| compound | symmetry | case | theory | remark | result | experimental value |
|---|---|---|---|---|---|---|
| PbS (lead(II) sulfide) | No. 62 | - | r²SCAN+rVV10 | - | highest principal lattice thermal conductivity (LTC) at 300 K from an r2SCAN phonon BTE calculation 2.34 W/mK | - |
| NiAsO3 | No. 162 | - | r²SCAN+U | - | calculated Kane energy at the minimum direct band gap 0.00 eV; calculated blueshift of the optical absorption onset from the electronic band gap 0.68 eV; optical birefringence at 589 nm 0.220; real refractive index (589 nm) 2.19 | - |
| Ga4TeSe3 | P63mc | - | DFT (r2SCAN) | - | optical dielectric constant 7.40 | - |
| cubic spinel zinc indate | - | - | derived from AMSET without the carriers' screening of phonons (r²SCAN's bands fitted to HSE06's, with spin-orbit coupling), and from the phonons' Boltzmann equation (r²SCAN) | - | peak n-type ZT at 900 K with the lattice thermal conductivity scaled from 300 K 0.045 | - |
| InAgSeS | No. 9 | - | r²SCAN+rVV10 | - | shear modulus G 13 GPa; Young modulus 36 GPa | - |
| NiCu2O3 | No. 59 | temperature: 300, grain: 1 | r²SCAN+U | - | relative weight of four-phonon processes in the scattering of heat-conducting phonons at 300 K (r2SCAN+U Boltzmann transport) 6.7 %; MFP above which phonons contribute half of κL at 300 K from the Boltzmann transport equation with r²SCAN+U 112.2 nm | - |
| Pr2Ir3Al9 | Cmcm | (010) surface | DFT (r2SCAN) | - | vacuum work function 3.36 eV | - |
| yavapaiite-type BaGeP2O8 | No. 12 | - | a calculation of effective masses (r²SCAN on HSE06's structure, without spin-orbit coupling) | - | electron effective mass for density of states calculations 0.65 mₑ; DOS effective mass md* for holes 4.89 mₑ; average effective mass of holes 2.35 mₑ; minimum CB to CB+1 separation ΔE_min around the CBM 1.49 eV; electron effective mass in the lightest direction 0.47 mₑ; maximum directional electron effective mass 0.90 mₑ | - |
| Sn4TcSc | No. 140 | - | DFT (r2SCAN) | - | shear modulus G 62 GPa; Young modulus 153 GPa | - |
| Bi4Ca3 (311) surface | No. 43 | - | DFT (r2SCAN) | - | specific surface energy 0.50 J m⁻² | - |
| Be2Ir2Mg | No. 127 | - | DFT (r2SCAN) | - | net magnetization 0.00 μB/atom | - |
| ScHf2N3 | C2/m | - | r²SCAN+rVV10 | - | enthalpy of formation -2.13 eV per atom | - |
| TaSb3O8 | No. 7 | - | DFT (r2SCAN) | - | B0 91 GPa | - |
| Sr6YMnB6O18 | No. 2 | - | r²SCAN+U | - | density ρ 4.30 g/cc; E_compound − E_competing phases -8 meV per atom | - |
| cation-ordered orthorhombic zinc titanium nitride | - | - | r²SCANh | - | calculated Eg 3.43 eV | - |
| In5Zr4 | No. 139 | - | DFT (r2SCAN) | - | V/N 22.4 Å^3/atom | - |
| SrGeO3 (strontium germanate) | No. 2 | (10-1)-oriented surface | DFT (r2SCAN) | perhaps lowered by a distortion | specific surface energy 0.68 J m⁻² | - |
| foordite (tin niobate) | - | (100)-oriented surface | DFT (r2SCAN) | - | specific surface energy 0.43 J m⁻² | - |
| stannite-type InZn2CuSe4 | - | - | DD-r²SCANH with spin-orbit coupling | - | calculated Eg 1.42 eV | - |
| SbSe2 | Cmc21 | - | Boltzmann equation in r²SCAN+rVV10 | - | average relative linewidth ⟨Γ/ω⟩ at 300 K from the r2SCAN phonon Boltzmann equation 8.23 % | - |
| CsLi2BS3 | Pnma | - | DD-r²SCANH with spin-orbit coupling | - | calculated Eg 5.36 eV | - |
| Ra3SbO | No. 221 | - | Eliashberg theory (on r²SCAN's linear response, with PBEsol's spin-orbit correction) | - | λ⟨ω²⟩ (r2SCAN, with any SOC correction) 59 meV²; r2SCAN logarithmically averaged phonon energy ħω_log, with the spin-orbit coupling correction if any 6.8 meV | - |
| Bi2Te3-type diindium tritelluride | No. 166 | - | r²SCAN+rVV10 | - | majority-minus-minority spin polarisation of the current 0.00 %; root-mean-square band velocity at EF 5.60 10⁵ m/s; minimum plasma frequency over all directions 2.07 eV; ρ0λ 52.2 10⁻¹⁶ Ω m²; resistivity–mean free path product along the most favorable axis 32.8 10⁻¹⁶ Ω m²; ρ0λ along the worst transport axis 74.4 10⁻¹⁶ Ω m² | - |
| IrFeSrO6 | No. 149 | - | r²SCAN with the gap of HSE06, with independent particles | - | k (film, λ = 248 nm) 0.91; film refractive index at 248 nm 1.73 | - |
| MoTe2 (molybdenum ditelluride) | No. 160 | - | AMSET without the carriers' screening of phonons (r²SCAN's bands fitted to HSE06's, with spin-orbit coupling) | - | fraction of hole scattering due to polar phonons in the pure crystal at 900 K 35 %; p-type power factor anisotropy at 900 K (AMSET, best-axis peak over worst-axis value at the same doping) 10.3; doping-optimised p-type AMSET power factor along the most favourable axis at 900 K 128.6 μW/(cm K²); AMSET electrical conductivity at 900 K for a hole concentration of 10¹⁹ cm⁻³ 25 S/cm; hole mobility at p = 10¹⁹ cm⁻³ and 900 K (AMSET) 15 cm²/(V s) | - |
| Al6Ba5O14 | No. 36 | - | r²SCAN, harmonic | - | lowest zone-centre optical mode frequency calculated with r2SCAN (negative if imaginary) 12 cm⁻¹; r2SCAN maximum zone-center phonon frequency without the nonanalytic correction 868 cm⁻¹; ω_min at cell-doubling q-points (r2SCAN, negative if imaginary) 12 cm⁻¹; wavenumber of the largest imaginary mode at the r²SCAN level (written as negative, 0 if absent) 0 cm⁻¹; highest phonon frequency calculated with r2SCAN 883 cm⁻¹; phonon DOS centroid (r2SCAN) 376 cm⁻¹ | - |
| In3Y6O2 | No. 139 | - | DFT (r2SCAN) | - | net magnetization 0.00 μB/atom | - |
| MgCrO4 | C2/m | - | hybrid DFT (HSE06) | - | optical dielectric constant 3.18; wavenumber of the lowest optical phonon at the Γ point 62 cm⁻¹; maximum zone-center phonon frequency with LO-TO splitting 1125 cm⁻¹ | - |
| Al3Mn | No. 221 | - | DFT (r2SCAN) | - | enthalpy of formation -0.19 eV per atom | Al3Mn (phase not stated): formation enthalpy = -15.3 kcal/mol (298 K) |
| Ti2SbO2 | No. 139 | - | DFT (r2SCAN) | - | enthalpy of formation -2.14 eV per atom | - |
| Ti6Zn3Li2O16 | No. 4 | - | hybrid DFT (HSE06) | - | net magnetization 0.00 μB/atom | - |
| Sr2HfS4 | Pbam | - | ensemble Monte Carlo (on r²SCAN's valleys corrected by HSE06) | still rising where the simulation ends | electron vd,max 1.03 10⁷ cm/s | - |